DFT results

CaPt8P2 in C2/m was studied in DFT (r2SCAN), where its R(450 nm) equals 53 %, its R(550 nm) equals 55 %, its R(633 nm) equals 58 % and its R(650 nm) equals 59 %.
Zr4CBi2N in P-3m1 was studied in DFT (r2SCAN), where its R(450 nm) equals 46 %, its R(550 nm) equals 49 %, its R(633 nm) equals 53 % and its R(650 nm) equals 54 %.
Within DFT (r2SCAN), InSrSi in P63/mmc is found to have a R(450 nm) of 43 %, a R(550 nm) of 43 %, a R(633 nm) of 45 % and a R(650 nm) of 46 %.
V2NbTi2B6 in Cmmm was studied in DFT (r2SCAN), where its R(450 nm) equals 47 %, its R(550 nm) equals 52 %, its R(633 nm) equals 53 % and its R(650 nm) equals 53 %.
Within DFT (r2SCAN), Al6InAg2Ca3 in R-3m is found to have a R(450 nm) of 61 %, a R(550 nm) of 61 %, a R(633 nm) of 59 % and a R(650 nm) of 59 %.
Ni2FeLa in P63/mmc was studied in DFT (r2SCAN), where its R(450 nm) equals 53 %, its R(550 nm) equals 58 %, its R(633 nm) equals 53 % and its R(650 nm) equals 52 %.
Within DFT (r2SCAN), Hf3ZrPd12 in P4/mmm is found to have a R(450 nm) of 65 %, a R(550 nm) of 62 %, a R(633 nm) of 57 % and a R(650 nm) of 56 %.
NiTa2S6 in C2/m was studied in r²SCAN+rVV10, where its R(450 nm) equals 34 %, its R(550 nm) equals 33 %, its R(633 nm) equals 32 % and its R(650 nm) equals 32 %.
Y6RuCu5 in Cmmm was studied in DFT (r2SCAN), where its R(450 nm) equals 41 %, its R(550 nm) equals 44 %, its R(633 nm) equals 47 % and its R(650 nm) equals 48 %.
Ni3La2Si in Fmmm was studied in DFT (r2SCAN), where its R(450 nm) equals 53 %, its R(550 nm) equals 58 %, its R(633 nm) equals 64 % and its R(650 nm) equals 64 %.
Ag4Zn in Immm was studied in DFT (r2SCAN), where its R(450 nm) equals 76 %, its R(550 nm) equals 85 %, its R(633 nm) equals 91 % and its R(650 nm) equals 92 %.
Within DFT (r2SCAN), Pd2YSb2 in P4/nmm is found to have a R(450 nm) of 46 %, a R(550 nm) of 53 %, a R(633 nm) of 55 % and a R(650 nm) of 55 %.